compound	space group	functional	result
Rb3SnSb3	Cm	r²SCAN+rVV10	states at Fermi level with spin-orbit coupling 0.017 per eV per atom
ScPtGe	P6_3mc	DFT (r2SCAN)	states at Fermi level with spin-orbit coupling 0.52 per eV per atom
Tl4MgU3Te8	R-3m	r²SCAN+rVV10	states at Fermi level with spin-orbit coupling 0.21 per eV per atom
HfNiGa2	Cmcm	DFT (r2SCAN)	states at Fermi level with spin-orbit coupling 0.46 per eV per atom
VCuSb	P4/nmm	DFT (r2SCAN)	states at Fermi level with spin-orbit coupling 0.60 per eV per atom
HfRhPtZn	F-43m	DFT (r2SCAN)	states at Fermi level with spin-orbit coupling 0.68 per eV per atom; cohesive energy with spin-orbit coupling 5.35 eV/atom
SrPdSb	P6_3/mmc	r²SCAN+rVV10	states at Fermi level with spin-orbit coupling 0.79 per eV per atom
Fe2Pd5Pt5	C2/m	DFT (r2SCAN)	states at Fermi level with spin-orbit coupling 0.76 per eV per atom
CoPdSn4	R-3m	DFT (r2SCAN)	states at Fermi level with spin-orbit coupling 0.33 per eV per atom
B2 TaRu	-	DFT (r2SCAN)	states at Fermi level with spin-orbit coupling 1.02 per eV per atom; cohesive energy with spin-orbit coupling 7.15 eV/atom
Rh4Ge3Sb	Pm	DFT (r2SCAN)	states at Fermi level with spin-orbit coupling 0.30 per eV per atom
Pd5Cu2Au5	C2/m	DFT (r2SCAN)	states at Fermi level with spin-orbit coupling 0.43 per eV per atom
Ti5Pt3	P-4m2	DFT (r2SCAN)	states at Fermi level with spin-orbit coupling 0.69 per eV per atom; cohesive energy with spin-orbit coupling 5.70 eV/atom
Y2PtIn8	P4/mmm	DFT (r2SCAN)	states at Fermi level with spin-orbit coupling 0.36 per eV per atom
Hf6AuSn2	P-62m	DFT (r2SCAN)	states at Fermi level with spin-orbit coupling 0.61 per eV per atom
MnRuIr6	P-6m2	DFT (r2SCAN)	states at Fermi level with spin-orbit coupling 0.86 per eV per atom; cohesive energy with spin-orbit coupling 6.09 eV/atom
AgTe2S4	C2/m	r²SCAN+rVV10	states at Fermi level with spin-orbit coupling 0.05 per eV per atom
Sr2MgAu3Al4	P-4m2	DFT (r2SCAN)	states at Fermi level with spin-orbit coupling 0.43 per eV per atom
KAu3Sn3	Pmmn	DFT (r2SCAN)	states at Fermi level with spin-orbit coupling 0.36 per eV per atom
Li4Pt3Si	R32	DFT (r2SCAN)	states at Fermi level with spin-orbit coupling 0.25 per eV per atom; cohesive energy with spin-orbit coupling 4.03 eV/atom
Ag3ReI2Br6	C2/m	r²SCAN+rVV10	states at Fermi level with spin-orbit coupling 0.39 per eV per atom
SnVF2	C2/m	r²SCAN+U+rVV10	states at Fermi level with spin-orbit coupling 0.17 per eV per atom
Sr2MgIr4Sb3	P-4m2	DFT (r2SCAN)	states at Fermi level with spin-orbit coupling 0.59 per eV per atom
Li4CrHf3S8	R-3m	DFT (r2SCAN)	states at Fermi level with spin-orbit coupling 0.36 per eV per atom; cohesive energy with spin-orbit coupling 4.80 eV/atom